Q: What does RPA+ on r2SCAN's orbitals give for O migration by the vacancy mechanism in Al2O3 (corundum, charge +2) (remark: not checked against measurements)?
A: The migration barrier (one hop, over the second shortest distance, 2.62 Å) is 1.98 eV.

Q: What does hybrid DFT (HSE06) give for N on the Se site (N$_{\mathrm{Se}}$) in trigonal MgHgSe$_2$ in P3m1 (site 1b at 1/3 2/3 0.11)?
A: The transition level above valence band (+3/-1) is 0.34 eV and the transition level below conduction band (+3/-1) is 0.81 eV.

Q: What does DFT (r2SCAN) give for the (001) surface of LiPN2 in I-42d (ending in half a plane of N over LiP)?
A: The outer atoms move out from slab middle (N) is 0.34 Å.

Task: estimate the DFT (r2SCAN) result for a chemically disordered alloy of Sr$_{0.933}$Ag$_{0.067}$O in Fm-3m.
Answer: mean nearest neighbour distances (Sr–O) 2.57 Å and mean nearest neighbour distances (Ag–O) 2.55 Å